{"compound": "m-HfO2(-111) bearing 2.3 nm⁻² terminal and 2.3 nm⁻² bridging OH, then dosed with 6.1 nm⁻² HCl", "system": "recoil ejection of HCl from the surface, HCl with no covalent bonds to the surface and its Cl outermost, kicked as a whole along the outward normal with 0.3374 eV, 1.31 nm² cell, 0 K, single trajectory", "method": "r2SCAN molecular dynamics", "backward pull on the HCl unit 40.3 fs into the trajectory [eV/Å]": 0.19, "backward pull on the HCl unit 85.3 fs into the trajectory [eV/Å]": 0.16, "backward pull on the HCl unit 142.3 fs into the trajectory [eV/Å]": 0.11}